Calculated properties

Task: estimate the DD-RSH-CAM result for antiperovskite Li₃SeH (under biaxial strain of +1% in the (111) plane, other dimensions fixed).
Answer: calculated VBM–CBM gap 4.97 eV

Q: What does PBEsol+DMFT give for MgNi4Sb2 [R-3m]?
A: The calculated VBM–CBM gap is 0.00 eV.

Q: What does r²SCAN give for Lu₂Cu₂SrPbS₆ [Amm2, No. 38] (under uniaxial strain of -0.75% in the [100] direction)?
A: The calculated VBM–CBM gap is 1.86 eV.

Task: estimate the WC result for intermetallic ReFe [C2/m, No. 12].
Answer: calculated VBM–CBM gap 0.00 eV

Task: estimate the HSE result for GeSc₂S₄ [C2/m, No. 12] (keeping the GeIn₂S₄ lattice).
Answer: calculated VBM–CBM gap 1.36 eV

Q: What does HSEsol give for Hg₂ZnTe₃ (mercury zinc telluride) [I4/mmm, No. 139]?
A: The calculated VBM–CBM gap is 0.00 eV.

Q: What does HSE06+D3 give for BiN₂F₅ [Immm, No. 71] (+1.5% biaxial strain parallel to (100))?
A: The calculated VBM–CBM gap is 4.49 eV.

Q: What does HSE give for ZrMoSe₂Te₂ [P3̄m1, No. 164] (keeping the HfZrSe₂Te₂ lattice)?
A: The calculated VBM–CBM gap is 0.00 eV.

Q: What does N12 give for Ti₂Ge₃ (titanium germanide) [C2/m, No. 12]?
A: The calculated VBM–CBM gap is 0.00 eV.

Q: What does HISS give for bcc argon?
A: The calculated VBM–CBM gap is 11.07 eV.
As measured, Ar (solid) has a band gap of 14.2 eV (between occupied and unoccupied single-particle bands).

Task: estimate the M06-SX result for Cd2Hg4Se3S3 [P1].
Answer: calculated VBM–CBM gap 0.77 eV

Task: estimate the HSE06+D3(BJ) result for Nb₂Se (niobium selenide) [P4/nmm, No. 129].
Answer: calculated VBM–CBM gap 0.00 eV

Task: estimate the GW (G₀W₀@PBE) result for phosphorus pentachloride (PCl₅) [P2₁/c, No. 14].
Answer: calculated VBM–CBM gap 5.28 eV

Q: What does HSE give for CdIn2GeP4 [I-42m] (on the lattice of CdIn2GeAs4)?
A: The calculated VBM–CBM gap is 0.81 eV.

Q: What does BEEF-vdW give for LaPtAs (lanthanum platinum arsenide) [I4₁md, No. 109]?
A: The calculated VBM–CBM gap is 0.00 eV.

Q: What does mBEEF give for In₂BSbAs₂ [Imm2, No. 44] (under uniaxial strain of +1% in the [100] direction)?
A: The calculated VBM–CBM gap is 0.00 eV.